DFT-r2SCAN predicts that LaSi3N5 (010) (P212121) (La termination above N, Si and N) has an offset of the empty surface band minimum below the bulk CBM of 1.45 eV and a direction-averaged surface stress (tensile positive) of -1.6 N/m.
DFT-r2SCAN predicts that the (001) surface of PbTiO3 (P21/m) (ending in O over O and Pb) has an offset of the empty surface band minimum below the bulk CBM of 0.67 eV and a direction-averaged surface stress (tensile positive) of 1.6 N/m.
DFT-r2SCAN predicts that tetragonal yttrium oxyfluoride (100) (YOF termination above YOF) has an offset of the empty surface band minimum below the bulk CBM of 0.88 eV and a direction-averaged surface stress (tensile positive) of 0.2 N/m.
DFT-r2SCAN gives Nb2Pd3S8 (110) (Pbam) (Pd termination above S, S and Nb) an offset of the empty surface band minimum below the bulk CBM of 0.24 eV and a direction-averaged surface stress (tensile positive) of 0.0 N/m.
DFT-r2SCAN gives BaHo2PdO5 (101) (P4/mbm) (Ho termination above O) (remark: 4f levels left out) an offset of the empty surface band minimum below the bulk CBM of 1.40 eV and a direction-averaged surface stress (tensile positive) of 0.4 N/m.
r2SCAN+U predicts that the (110) surface of Li2FeSiO4 (Pmn21) (ending in Fe over O) has an offset of the empty surface band minimum below the bulk CBM of 0.10 eV and a direction-averaged surface stress (tensile positive) of -0.4 N/m.
DFT-r2SCAN predicts that the (101) surface of Ba3TiO5 (I4/mcm) (ending in half a plane of O over O and Ba) has an offset of the empty surface band minimum below the bulk CBM of 0.10 eV and a direction-averaged surface stress (tensile positive) of 0.2 N/m.
r2SCAN+U gives vanadium monoxide (010) (Pmmn) (VO termination above VO) an offset of the empty surface band minimum below the bulk CBM of 1.48 eV and a direction-averaged surface stress (tensile positive) of 2.4 N/m.
r2SCAN+rVV10 gives potassium arsenide (10-11) (P63/mmc) (K termination above 2 K) an offset of the empty surface band minimum below the bulk CBM of 0.20 eV and a direction-averaged surface stress (tensile positive) of 0.3 N/m.
r2SCAN+U predicts that the (001) surface of ZnFe2(AsO4)2(OH)2 (P21/c) (ending in O over half a plane of Fe2O2 and AsO) has an offset of the empty surface band minimum below the bulk CBM of 0.42 eV and a direction-averaged surface stress (tensile positive) of 1.7 N/m.
DFT-r2SCAN gives Ga2SbP (001) (I-42d) (a half-occupied layer of Ga termination above SbP) an offset of the empty surface band minimum below the bulk CBM of 0.44 eV and a direction-averaged surface stress (tensile positive) of 0.2 N/m.
DFT-r2SCAN predicts that the (100) face of pekovite (SrSi2B2O8) (O (out of 3 O) termination above 2 B, 2 O (out of 3 O), 2 O, Sr, 2 O, 2 Si, O, O, 2 Si, 2 O, Sr, 2 O and 3 O) has an offset of the empty surface band minimum below the bulk CBM of 0.38 eV and a direction-averaged surface stress (tensile positive) of 0.4 N/m.
r2SCAN+rVV10 predicts that Ba6Hf5S16 (001) (I4/mmm) (S termination above Ba) has an offset of the empty surface band minimum below the bulk CBM of 0.13 eV and a direction-averaged surface stress (tensile positive) of 0.5 N/m.
DFT-r2SCAN gives chalcopyrite BeSiAs2 (101) (a half-occupied layer of As termination above Be) an offset of the empty surface band minimum below the bulk CBM of 0.61 eV and a direction-averaged surface stress (tensile positive) of 2.8 N/m.
DFT-r2SCAN gives ZnSiAsP (001) (I212121) (a half-occupied layer of As termination above ZnSi) an offset of the empty surface band minimum below the bulk CBM of 0.55 eV and a direction-averaged surface stress (tensile positive) of 1.4 N/m.
DFT-r2SCAN gives HgGa4P4Se (11-20) (R3m) (HgGa4P4Se termination above HgGa4P4Se) an offset of the empty surface band minimum below the bulk CBM of 0.11 eV and a direction-averaged surface stress (tensile positive) of 0.9 N/m.
r2SCAN+rVV10 gives KZnSb (0001) (P63/mmc) (a half-occupied layer of K termination above ZnSb) (remark: The ionisation energy lies outside the usual range, so it may be wrong) an offset of the empty surface band minimum below the bulk CBM of 0.33 eV and a direction-averaged surface stress (tensile positive) of -0.2 N/m.
r2SCAN+U predicts that cobalt hexafluorozirconate (01-12) (R-3m) (a half-occupied layer of F termination above CoZrF4) has an offset of the empty surface band minimum below the bulk CBM of 0.33 eV and a direction-averaged surface stress (tensile positive) of 1.0 N/m.
DFT-r2SCAN predicts that the (102) surface of Pb2As3O6Br (P21/m) (ending in Pb over O) has an offset of the empty surface band minimum below the bulk CBM of 1.49 eV and a direction-averaged surface stress (tensile positive) of 0.2 N/m.
DFT-r2SCAN gives GeSiO4 (01-12) (P3121) (O termination above O) an offset of the empty surface band minimum below the bulk CBM of 0.32 eV and a direction-averaged surface stress (tensile positive) of 0.2 N/m.
r2SCAN+U gives the (10-11) surface of La2CoMnO6 (R-3) (ending in half a plane of Co over O) an offset of the empty surface band minimum below the bulk CBM of 0.21 eV and a direction-averaged surface stress (tensile positive) of -0.2 N/m.
r2SCAN+rVV10 predicts that Ba3GeO (001) (Pnma) (2 Ba termination above Ba) has an offset of the empty surface band minimum below the bulk CBM of 0.15 eV and a direction-averaged surface stress (tensile positive) of 0.9 N/m.
DFT-r2SCAN predicts that Ga2SiSe (001) (I-42d) (a half-occupied layer of Ga termination above SiSe) has an offset of the empty surface band minimum below the bulk CBM of 0.44 eV and a direction-averaged surface stress (tensile positive) of 0.2 N/m.
DFT-r2SCAN predicts that LaRhS3 (100) (Pnma) (a half-occupied layer of S termination above La) has an offset of the empty surface band minimum below the bulk CBM of 0.15 eV and a direction-averaged surface stress (tensile positive) of 1.0 N/m.